Calculated properties

compound  space group  case  functional  remark  result
BiGaTe4  #10  -  optB88-vdW  -  density of electronic states g(E) within roughly 0.4 eV on either side of the Fermi level 0.471 states/eV per atom
Ru2Zr  #194  pressure: 4.5 GPa  DFT (r2SCAN)  -  density of electronic states g(E) within roughly 0.4 eV on either side of the Fermi level 0.948 states/eV per atom
Hf3Zr2TiN6  C2/m  +2.4% uniaxial strain along [001]  DFT-PBE  -  density of electronic states g(E) within roughly 0.4 eV on either side of the Fermi level 0.327 states/eV per atom
Mo3ReS8  #25  under uniaxial strain of -1% in the [100] direction  GFN1-xTB (tight binding)  -  density of electronic states g(E) within roughly 0.4 eV on either side of the Fermi level 0.244 states/eV per atom
Mo2NbS8W  #44  -  r2SCAN+D3(BJ)  -  density of electronic states g(E) within roughly 0.4 eV on either side of the Fermi level 0.211 states/eV per atom
Fe3CoNi8  Pmmm  -1.5% biaxial strain in the (100) plane  DFT-PBEsol  -  density of electronic states g(E) within roughly 0.4 eV on either side of the Fermi level 0.839 states/eV per atom; spin polarization near EF -53.75 %; maximum site-projected spin moment 2.787 μB; E_strain 4.671 meV per atom; average in-plane normal stress (+ tensile, − compressive) -4.829 GPa
NbO8TiW2  #47  under uniaxial strain of +2% in the [010] direction  DFT-PBEsol  -  density of electronic states g(E) within roughly 0.4 eV on either side of the Fermi level 0.469 states/eV per atom; E_strain 6.527 meV per atom; σ_uniaxial (tensile > 0) 9.836 GPa
HfSi5C4Ge2  Pmm2  -  GFN1-xTB (tight binding)  -  density of electronic states g(E) within roughly 0.4 eV on either side of the Fermi level 0.128 states/eV per atom
fcc Ti  -  -  DFT-PBE  -  density of electronic states g(E) within roughly 0.4 eV on either side of the Fermi level 1.686 states/eV per atom; highest Γ-point phonon frequency of the simulation cell 221.5 cm⁻¹
Ta2W3NbC6  Cm  -  DFT-PBEsol  -  density of electronic states g(E) within roughly 0.4 eV on either side of the Fermi level 0.498 states/eV per atom
MoReS8W2  #187  applied [1-100]–[0001] shear of +4.5%  PBE+D3(BJ)  -  density of electronic states g(E) within roughly 0.4 eV on either side of the Fermi level 0.256 states/eV per atom; spin polarization near EF 13.37 %; maximum site-projected spin moment 0.240 μB; E_strain 2.311 meV per atom; τ 0.866 GPa
B3Fe2W  #38  -  DFT (r2SCAN)  -  density of electronic states g(E) within roughly 0.4 eV on either side of the Fermi level 0.449 states/eV per atom; spin polarization near EF -19.96 %; maximum site-projected spin moment 2.142 μB
NiPdIn2  C2/m  -  DFT (r2SCAN)  -  density of electronic states g(E) within roughly 0.4 eV on either side of the Fermi level 0.425 states/eV per atom
S6Se2TaW3  #44  -  PBE+D3(BJ)  doubtful  density of electronic states g(E) within roughly 0.4 eV on either side of the Fermi level 0.231 states/eV per atom
Fe3La4MnSi4  #115  +4.5% (110) biaxial strain  DFT-PBEsol  -  density of electronic states g(E) within roughly 0.4 eV on either side of the Fermi level 0.976 states/eV per atom; spin polarization near EF -16.36 %; maximum site-projected spin moment 1.319 μB; E_strain 32.44 meV per atom; average in-plane normal stress (+ tensile, − compressive) 5.449 GPa
ordered VS1.5Te0.5  #44  lattice parameters set to Mo2S3Te values  r2SCAN+rVV10  -  density of electronic states g(E) within roughly 0.4 eV on either side of the Fermi level 0.352 states/eV per atom; spin polarization near EF -32.03 %; maximum site-projected spin moment 1.135 μB